First-principles data

Within r2SCAN, a Ga atom (bonded to 4 O; 2.88 Å from the defect) at interstitial H (charge +1; as a hydroxyl; nearest metals In at 2.3 Å, Ga at 2.4 Å, In at 2.5 Å, Ga at 2.6 Å and Ga at 2.9 Å) in amorphous InGaZnO4 (remark: such values missed their lab check; a learned potential made the glass) is found to have a ⁷¹Ga QCC (C_Q) of -13.1 MHz and an EFG asymmetry parameter η of 0.72.
Within LAK on r²SCAN geometries, a Ga atom (bonded to 5 O; 3.84 Å from the defect) at interstitial H (charge -1; as H on metal; nearest metals Ga at 1.8 Å, Zn at 1.9 Å, In at 2.0 Å, Ga at 3.3 Å and Zn at 3.7 Å) in amorphous InGaZnO_x (In/Ga/Zn molar ratio 2/2/1) (remark: such values missed their lab check; a learned potential made the glass; usually not the lowest form at this charge) is found to have a ⁷¹Ga QCC (C_Q) of -16.7 MHz.